## V atom inserted into amorphous Si₃N₄, charge state 0, averaged over the lowest-energy site in each cell
DD-PBE0 on r2SCAN geometries results
remark: not checked against measurements; a learned potential made the glass; the guest binds to a flaw of the glass in some cells
solution energy relative to a free vanadium atom: -3.91 eV

## cubic diamond (carbon), substitutional vanadium, charge +1, atom: C with 3 C at 1.54 Å and 1 V at 2.07 Å, 2.1 Å from the defect
HSE06 ΔSCF on r2SCAN geometries results
remark: such values missed their lab check; one k-point can split like atoms by about 0.3 eV
C 1s BE shift vs. pristine crystal: -0.60 eV